First-principles data

When La3ZnN (P4/mbm) is calculated with r2SCAN+rVV10, the mean Bader charge (La) is 1.16 e, the mean Bader charge (Zn) is -1.64 e and the mean Bader charge (N) is -1.84 e.
We ran r2SCAN+rVV10 on Ba6S2I3Br (C2/m) and found that its mean Bader charge (Ba) is 1.20 e, its mean Bader charge (S) is -1.65 e, its mean Bader charge (I) is -0.96 e and its mean Bader charge (Br) is -1.03 e.
We ran r²SCAN on Na2W4O13 (P-1) and found that its mean Bader charge (Na) is 0.91 e, its mean Bader charge (W) is 3.12 e and its mean Bader charge (O) is -1.10 e.
When Na2MnF4 (Pbam) is calculated with r2SCAN+U, the mean Bader charge (Na) is 0.90 e, the mean Bader charge (Mn) is 1.63 e and the mean Bader charge (F) is -0.86 e.
When Y5GaS4 (I4/m) is calculated with r²SCAN, the mean Bader charge (Y) is 1.74 e, the mean Bader charge (Ga) is -2.13 e and the mean Bader charge (S) is -1.64 e.
When Mg5Pt3 (C2/m) is calculated with r²SCAN, the mean Bader charge (Mg) is 1.57 e and the mean Bader charge (Pt) is -2.61 e.
When Sr3Ga2P4 (C2/c) is calculated with r²SCAN, the mean Bader charge (Sr) is 1.45 e, the mean Bader charge (Ga) is 0.80 e and the mean Bader charge (P) is -1.49 e.
We ran r²SCAN on YbTl (Pm-3m) and found that its mean Bader charge (Yb) is 1.27 e and its mean Bader charge (Tl) is -1.27 e.
When C12H30IN6NaO6 (R-3) is calculated with r2SCAN+rVV10, the mean Bader charge (Na) is 0.90 e, the mean Bader charge (C) is 0.44 e, the mean Bader charge (O) is -1.22 e, the mean Bader charge (N) is -1.12 e, the mean Bader charge (H) is 0.28 e and the mean Bader charge (I) is -0.71 e.
We ran r²SCAN on V5Fe3 (P4/mmm) and found that its mean Bader charge (V) is 0.51 e and its mean Bader charge (Fe) is -0.85 e.
We ran r²SCAN on La2Ir5P3 (Ibam) and found that its mean Bader charge (La) is 1.64 e, its mean Bader charge (Ir) is -0.58 e and its mean Bader charge (P) is -0.12 e.
We ran r²SCAN on SrAu5Al2 (Immm) and found that its mean Bader charge (Sr) is 1.48 e, its mean Bader charge (Au) is -1.05 e and its mean Bader charge (Al) is 1.88 e.